{"compound": "bare diamond(100), with symmetric dimers (2×1)", "system": "etch step NF3(g) → F (on 1 C) + NF2 (near the surface, with no covalent bond to it) (NF3 breaking its N-F bond), 1.01 nm² cell", "method": "RPBE//r2SCAN+rVV10", "remark": "not checked against measurements; its electronic state is in doubt; r2SCAN+rVV10's magnetism here may be an artefact", "adsorption energy before reaction (negative if bound) [eV]": 0.10}
{"compound": "bare NiO(100)", "system": "etch step CH3F(g) → CH3 (on 1 Ni) + F (on 1 Ni) (CH3F breaking its C-F bond), 1.38 nm² cell", "method": "HSE06-D3(BJ)//r2SCAN+rVV10", "remark": "not checked against measurements; no Hubbard U", "adsorption energy before reaction (negative if bound) [eV]": -0.35, "reaction energy (from the separated reactants to the product) [eV]": 2.04}
{"compound": "wurtzite-structure ZnO(0001), hydroxylated, with a bridging OH density of 5.6 nm⁻²", "system": "reaction O-H* + SnCl4 → O-SnCl3* + HCl (first ligand exchange), 1.08 nm² cell", "method": "RPBE//r2SCAN+rVV10", "remark": "not checked against measurements; other bonds change too; the polar slab has an unscreened field", "adsorption energy before reaction (negative if bound) [eV]": -1.34, "reaction energy (from the separated reactants to the separated products) [eV]": -0.19, "reaction energy (from the separated reactants to the adsorbed products, before desorption) [eV]": -0.23, "desorption energy of the gaseous product [eV]": 0.04}
{"compound": "hydroxylated α-Al2O3(0001), with 15.3 bridging OH per nm²", "system": "reaction O-H* + AsCl3 → O-AsCl2* + HCl (first ligand exchange), 1.37 nm² cell", "method": "HSE06-D3(BJ)//r2SCAN+rVV10", "remark": "not checked against measurements", "adsorption energy before reaction (negative if bound) [eV]": -0.95, "reaction energy (from the separated reactants to the separated products) [eV]": -0.48, "reaction energy (from the separated reactants to the adsorbed products, before desorption) [eV]": -1.03, "desorption energy of the gaseous product [eV]": 0.55}
{"compound": "amorphous Si3N4 with F and NH surface densities of 4.3 and 4.3 nm⁻², respectively", "system": "etch step (*N)3SiF + CF4(g) → (*N)2SiF2 + *N(CF3) (CF4 breaking the Si-N back bond), at the Si that starts bonded to F at 1.58, N at 1.73, N at 1.77 and N at 1.80 Å, whose 1.73 Å bond breaks, 1.16 nm² cell", "method": "RPBE//r2SCAN+rVV10", "remark": "not checked against measurements; one patch of a glass that a learned potential made; one site of one small amorphous model; the surface is metastable, as it has a lower form", "adsorption energy before reaction (negative if bound) [eV]": 0.13, "reaction energy (from the separated reactants to the product, at the best site found) [eV]": 0.22}
{"compound": "clean monoclinic WO3(001)", "system": "reaction TiCl4 → TiCl3* + Cl* (dissociative adsorption), 1.08 nm² cell", "method": "ωB97M-V//r2SCAN+rVV10", "remark": "not checked against measurements", "adsorption energy before reaction (negative if bound) [eV]": -1.05, "reaction energy (from the separated reactants to the product) [eV]": -0.72, "reaction energy (from the separated reactants to the product, at the best site found) [eV]": -0.91}
{"compound": "β-Ga2O3(010) (clean surface)", "system": "etch step *Ga + *OH + HCl(g) → *Ga-Cl + H2O(g) (HCl turning OH into H2O; once the site has reacted with 1 HCl), 1.37 nm² cell", "method": "rev-vdW-DF2//r2SCAN+rVV10", "remark": "not checked against measurements; the surface is metastable, as it has a lower form", "adsorption energy before reaction (negative if bound) [eV]": -0.26, "reaction energy (from the separated reactants to the separated products) [eV]": 0.03, "reaction energy (from the separated reactants to the adsorbed products, before desorption) [eV]": -1.20}
{"compound": "α-cristobalite SiO2(101) terminated by 4.9 non-geminal single silanol groups per nm²", "system": "reaction O-Sb(NMe2)2* + H → O-Sb(NMe2)(NMeCH2)* + H2 (hydrogen abstraction by a radical; following O-H* + Sb(NMe2)3 → O-Sb(NMe2)2* + HNMe2; the grafted Sb is bonded to one O of the surface), 1.63 nm² cell", "method": "HSE06-D3(BJ)//r2SCAN+rVV10", "remark": "not checked against measurements", "adsorption energy before reaction (negative if bound) [eV]": 0.05, "reaction energy (from the separated reactants to the separated products) [eV]": -0.46, "reaction energy (from the separated reactants to the adsorbed products, before desorption) [eV]": -0.53, "desorption energy of the gaseous product [eV]": 0.07}
{"compound": "unpassivated clean GaN(10-10) surface", "system": "reaction GeH4(g) → GeH3* + H* (dissociative adsorption; GeH3 goes to the N atom and H to the Ga atom) at two top atoms that face each other across a trough (bare Ga and bare N), 1.32 nm² cell", "method": "RPBE//r2SCAN+rVV10", "remark": "not checked against measurements", "adsorption energy before reaction (negative if bound) [eV]": 0.03, "reaction energy (from the separated reactants to the product) [eV]": -0.53, "reaction energy (from the separated reactants to the product, at the best site found) [eV]": -1.20}
{"compound": "H-covered Ge(110) surface, apart from the reacting sites", "system": "reaction Si(SiH3)4(g) → Si(SiH3)3* + SiH3* (dissociative adsorption) at two bonded surface atoms (bare Ge and bare Ge), 1.36 nm² cell", "method": "HSE06-D3(BJ)//r2SCAN+rVV10 with a ωB97M-V cluster correction", "remark": "not checked against measurements", "adsorption energy before reaction (negative if bound) [eV]": -0.75, "reaction energy (from the separated reactants to the product) [eV]": -2.14}
{"compound": "NiCl2(10-14) slab", "system": "ligand transfer Cl* + Ga(CH3)3 → CH3* + GaCl(CH3)2, which hands CH3 to a top Ni atom (originally bonded to 5 Cl), 1.44 nm² cell", "method": "rev-vdW-DF2//r2SCAN+rVV10", "remark": "not checked against measurements", "adsorption energy before reaction (negative if bound) [eV]": -0.67, "reaction energy (from the separated reactants to the separated products, in the surface's lowest form found) [eV]": 0.52}
{"compound": "otherwise H-covered Si(001)-2×1", "system": "reaction GeH3SiH3(g) → GeH2SiH3* + H* (dissociative adsorption) at neighbouring atoms of two dimers in one row (bare Si and bare Si), 2.36 nm² cell", "method": "r2SCAN+rVV10", "remark": "not checked against measurements", "adsorption energy before reaction (negative if bound) [eV]": -0.42, "reaction energy (from the separated reactants to the product) [eV]": -2.75}
{"compound": "ZrF4 (β polymorph), (-111) surface", "system": "ligand transfer F* + SiCl3(CH3) → Cl* + SiFCl2(CH3), which hands Cl to a top Zr atom (originally bonded to 6 F), 1.80 nm² cell", "method": "r2SCAN+rVV10", "remark": "not checked against measurements", "adsorption energy before reaction (negative if bound) [eV]": -0.62, "reaction energy (from the separated reactants to the separated products) [eV]": -0.25, "reaction energy (from the separated reactants to the adsorbed products, before desorption) [eV]": -0.90, "desorption energy of the gaseous product [eV]": 0.65}
{"compound": "hydroxylated monoclinic ZrO2(-111), with 4.5 bridging OH per nm²", "system": "reaction O-H* + Ti(OiPr)4 → O-Ti(OiPr)3* + iPrOH (first ligand exchange), 1.33 nm² cell", "method": "rev-vdW-DF2//r2SCAN+rVV10", "remark": "not checked against measurements; includes a rearrangement of the surface", "adsorption energy before reaction (negative if bound) [eV]": -2.89}
{"compound": "AlN(0001) with H background coverage around the reaction site", "system": "reaction NH3(g) + C2H5* → NH2* + C2H6(g) (exchange with a surface group; the molecule's H atom bonds to the surface group's C atom, and the rest of the molecule stays on the surface) at a surface Al atom, H on three top atoms in four, a neighbouring Al bears H, 1.00 nm² cell", "method": "ωB97M-V//r2SCAN+rVV10", "remark": "not checked against measurements", "adsorption energy before reaction (negative if bound) [eV]": -2.55, "reaction energy (from the separated reactants to the separated products) [eV]": -1.32, "reaction energy (from the separated reactants to the adsorbed products, before desorption) [eV]": -2.04, "desorption energy of the gaseous product [eV]": 0.71}
{"compound": "LiF(100) slab", "system": "ligand transfer F* + SiCl3(CH3) → Cl* + SiFCl2(CH3), which hands Cl to a top Li atom (originally bonded to 5 F), 1.18 nm² cell", "method": "ωB97M-V//r2SCAN+rVV10", "remark": "not checked against measurements", "adsorption energy before reaction (negative if bound) [eV]": -0.39, "reaction energy (from the separated reactants to the adsorbed products, before desorption) [eV]": 0.50, "reaction energy (from the separated reactants to the separated products, in the surface's lowest form found) [eV]": -0.25}